reduced-density amorphous InGaZnO₄ (ρ = 5.24 g cm⁻³), O atom (bonded to 2 Ga and 1 Zn at 1.84 to 2.14 Å), defect-free, quenched sample 2; HSE06 on r2SCAN geometries (remark: such values missed their lab check; a learned potential made the glass); ¹⁷O quadrupole coupling constant (C_Q): -5.77 MHz
CCHCHCCCO* on Mo(111); RPBE//rev-vdW-DF2 (remark: the same calculation in rev-vdW-DF2 missed its lab check); formation energy referenced to gas-phase CH₄, H₂O and H₂: 7.52 eV
hexagonal gallium nitride [P6₃mc], H interstitial at the c-type screw TD, Burgers vector [0001], line along [0001], lowest core structure found, one defect per 10.4 Å of line; HSE06 on r2SCAN geometries (remark: the same calculation in r2SCAN missed its lab check in Si); defect–dislocation binding energy for q = +1, positive for attraction: 2.10 eV; defect–dislocation binding energy for q = -1, positive for attraction: 3.44 eV
in-plane Rh-vacancy migration at the Σ3(111)[11̄0] symmetric tilt GB in RhAl (CsCl type); r2SCAN (remark: not checked against measurements); defect segregation energy with respect to bulk RhAl (negative = bound): -0.22 eV
3C-SiC [F-43m], vacancy of Si, net spin 0 μB at charge 0 and 1 μB at charge -1, in a metastable form at charge -1; r2SCAN (remark: the spin is unsure; may be a broken-symmetry spin state; such values missed their lab check); FWHM at 0 K of the luminescence from hole capture by a centre of charge -1: 0.31 eV
gas-phase dissociation HfMe(NMe2)2⁻ → Hf(NMe2)2 + CH3⁻; ωB97M-V//ωB97X-D3(BJ) (remark: not checked against measurements); ΔE_diss(0 K): 3.03 eV
strontium-doped tetragonal HfO₂ (space group P42/nmc) with Sr on 3.12% of its cation sites and compensating vacancies on 1.56% of its O sites, stress-free, one quasi-random Hf31SrO63 cell; r2SCAN+rVV10 (remark: this method missed its lab check; the tetragonal cell is distorted, and is tetragonal only on average); ΔE relative to the polar Pca2_1 phase: 44.7 meV per formula unit
amorphous oxide with a metal composition of In:Ga:Zn = 3:2:1, O atom (neighbours Ga at 1.81 Å (which has 4 O), In at 2.14 Å (6 O), In at 2.16 Å (4 O); 2.74 Å from the defect) at an O vacancy holding two H (charge 0; as two H on metals; the missing O was bonded to 2 In, 1 Ga and 1 Zn; nearest metals Zn at 1.9 Å, Ga at 2.1 Å, In at 2.5 Å, In at 3.1 Å and In at 3.6 Å); r2SCAN (remark: such values missed their lab check; a learned potential made the glass); ¹⁷O quadrupole coupling constant (C_Q): 4.75 MHz; asymmetry parameter of the nuclear quadrupole interaction: 0.39
c-boron nitride, point defect Si_{N}; HSE06 (remark: this charge state isn't settled); shortest Si–B bond length, q = -1: 1.78 angstrom; off-center displacement of Si (charge state -1): 0.00 angstrom
gaseous fluorodimethylaluminium (AlMe2F), F atom (bonded to Al), isolated molecule; r2SCAN on r2SCAN+rVV10 geometries; F Bader charge (ground state): -0.86 e; final-state partial charge on F from Bader analysis, including the charge of the core hole: 0.00 e
CH₃CH(CH₃)CH₃ on N/Ti-terminated TiN(100); RPBE//rev-vdW-DF2 (remark: the same calculation in rev-vdW-DF2 missed its lab check); adsorption energy, with more negative values meaning stronger binding: 0.23 eV; formation energy relative to CH₄(g) and H₂(g): 2.60 eV
hydrogenated amorphous silicon nitride (SiN:H) with 20% H (modelled as Si44N62H26), reaction Si-N + HBr → Si-Br + H-N of one molecule with one Si-N bond, at one 1.74 Å bond picked for a low transition state, with the attacked Si bonded to 4 N, and the leaving N to 1 H and 2 Si at angles of 115° and 124° to the bond, before the molecule comes; r2SCAN+rVV10 (remark: the glass is a bond-switching model); Bader charge on Si at the site of attack: 3.06 e; Bader charge on the leaving N atom: -1.96 e
gas-phase reaction Sn(dmp)2 → Sn(dmp) + dmp, dmp: 3-dimethylaminopropyl; a collision-limit estimate on PBE0-D3(BJ) (remark: not checked against measurements); maximum possible log10 k∞ at 200 °C, k∞ in s⁻¹: -6.2; maximum possible log10 k∞ at 300 °C, k∞ in s⁻¹: -1.3; maximum possible log10 k∞ at 400 °C, k∞ in s⁻¹: 2.1
orthorhombic NbIrSi [Pnma], r2SCAN structure, axes b < a < c; LAK; ballistic-limit conductance per cross-sectional area, current crossing the (001) plane: 0.135 ×10¹⁵ S/m²; ballistic-limit conductance per cross-sectional area, current crossing the (100) plane: 0.152 ×10¹⁵ S/m²; ballistic-limit conductance per cross-sectional area, current crossing the (010) plane: 0.178 ×10¹⁵ S/m²; ballistic-limit conductance per cross-sectional area, current crossing the (110) plane: 0.172 ×10¹⁵ S/m²; ballistic-limit conductance per cross-sectional area, current crossing the (101) plane: 0.144 ×10¹⁵ S/m²; ballistic-limit conductance per cross-sectional area, current crossing the (011) plane: 0.173 ×10¹⁵ S/m²
H at an interstitial site in amorphous In-Ga-Zn oxide (In:Ga:Zn = 1:3:6 at. ratio), mean over 6 sites with 1 Ga + 1 Zn around the site; HSE06 (remark: a learned potential made the glass; not checked against measurements; in r2SCAN it would probably ionise first at some sites); lowest barrier for a single H hop between metal atoms, charge state -1: 0.56 eV
TiSi2 [Fddd], C54 structure, axes b < a < c, in shear on (001) along [110], other stresses relaxed; r2SCAN; strain perpendicular to the slip plane at a shear strain of 1.4%: 0.0 %; strain perpendicular to the slip plane at a shear strain of 3.5%: 0.0 %; strain perpendicular to the slip plane at a shear strain of 7%: 0.1 %; strain perpendicular to the slip plane at a shear strain of 10.5%: 0.2 %; strain perpendicular to the slip plane at a shear strain of 14%: 0.5 %; strain perpendicular to the slip plane at a shear strain of 17.5%: 1.0 %